Computed values

At the PBEsol0 level, BeCu2GeTe2Se2 (C2) shows a mixing energy relative to BeCu₂GeTe₄ and BeCu₂GeSe₄ in the I4̄ structure of 24.64 meV per atom.